Computed values

formula, case, functional, remark, result
"a-SiC:H (42 at.% H, Si40C44H60)", "reaction Si-C + HCl → Si-Cl + H-C of one molecule with one Si-C bond, Si–C 1.95 Å, one bond taken as typical, target Si linked to 1 H and 3 C, outgoing C linked to 4 Si at 108°/109°/110° to the bond", rev-vdW-DF2 on r2SCAN+rVV10 geometries, the same calculation in r2SCAN+rVV10 missed its lab check on reaction energies; the glass is a bond-switching model, reaction energy relative to the gas-phase molecule and the pristine glass (negative = exothermic) -0.07 eV
CCHCHCC* dissociation into CCHCHC* and C* on Ir(100), -, optB88-vdW//rev-vdW-DF2, not checked against measurements, "surface reaction energy ΔE, each adsorbate in its own cell -0.30 eV"
decomposition of chemisorbed or physisorbed CNH to surface-bound CN and H on Al/Ru-terminated RuAl(110), -, r2SCAN+rVV10//rev-vdW-DF2, not checked against measurements; the slab's lower magnetic state isn't used, "surface reaction energy ΔE, each adsorbate in its own cell -0.35 eV"
HN(CH3)2* → N(CH3)2* + H* on the Al-terminated Ni2Al3(10-11) surface, -, optB88-vdW//rev-vdW-DF2, not checked against measurements, "surface reaction energy ΔE, each adsorbate in its own cell -0.73 eV"
the reaction AlH(CH3)2* → AlH(CH3)* + CH3* on Al-terminated Al3Ta(110) precovered with 3.6 N(CH3)2 per nm², 1.4 nm² cell, optB88-vdW//rev-vdW-DF2, this method puts whole depositions too far uphill; an adsorbed state may be short-lived, "surface reaction energy ΔE, each adsorbate in its own cell -0.63 eV"
*NH2NH → *NHNH + *H over Pt(111), -, RPBE//rev-vdW-DF2, not checked against measurements, "surface reaction energy ΔE, each adsorbate in its own cell 0.39 eV"
SiClN(CH3)2* → N(CH3)2* + SiCl* step on the ScSi(010) slab with Sc and Si in its terminating layer (bulk axis order c < a < b), -, RPBE//rev-vdW-DF2, not checked against measurements; a bond is so stretched that an adsorbate may be little more than its pieces, "surface reaction energy ΔE, each adsorbate in its own cell -0.89 eV"
clean Si(111)-2×2 adatom surface, "reaction H2Se(g) → SeH* + H* (dissociative adsorption; SeH goes to the Si adatom and H to the Si rest atom) at an adatom and the nearest rest atom (bare Si and bare Si), periodic surface cell, 1.54 nm²", r2SCAN+rVV10, not checked against measurements, ΔE_rxn from the separated reactants to the product -2.43 eV
adsorbate-free anatase TiO2(101), "etch step *OH + *OH → *O + H2O(g) (H2O forming from OH and a neighbouring OH; once the site has reacted with 2 HBr), supercell cross-section 1.16 nm²", rev-vdW-DF2//r2SCAN+rVV10, not checked against measurements; the initial surface may have a lower form, "energy of reaction to form the isolated products 1.12 eV; reaction energy to the adsorbed products, before desorption 0.45 eV"
dissociation AlH(Me-amd)* → AlH* + Me-amd* on the Co(0001) surface, "Me-amd: N,N'-dimethylacetamidinate", optB88-vdW//rev-vdW-DF2, this method puts whole depositions too far uphill, "surface reaction energy ΔE, each adsorbate in its own cell 0.83 eV"
"a-SiCN:H (21 at.% H, Si46N32C26H28)", "reaction Si-H + HCl → Si-Cl + H2 of one molecule with one Si-H bond, at one 1.49 Å bond picked for a low transition state and for a low product, with the attacked Si bonded to 1 H, 2 N and 1 C, and the leaving H to 1 Si", r2SCAN on r2SCAN+rVV10 geometries, the same calculation in r2SCAN+rVV10 missed its lab check on reaction energies; the glass is a bond-switching model; this glass's gap and easiest reactions may be those of defects, "final-state energy relative to the free reactant molecule and pristine glass (by-product in the gas phase, negative if exoergic) -1.00 eV"
a-Si3N4 surface model with 4.3 NH2 sites and 4.3 NH sites per nm², "etch step (*N)2(*NH)Si(NH2) + HF(g) + NH3(g) → (*N)(*NH)SiF(NH2) + *NH + NH3(g) (HF breaking the Si-N back bond (to *N), with NH3 as the proton's relay), Si site, reactant r(Si-N) = 1.71, 1.71, 1.81, 1.85 Å, rupture of the 1.81 Å bond, A_cell = 1.16 nm²", rev-vdW-DF2//r2SCAN+rVV10, "not checked against measurements; one patch of a glass that a learned potential made; one site of one small amorphous model; the surface is metastable, as it has a lower form", "rxn energy (sep. reactants → sep. products, best site found) -1.97 eV"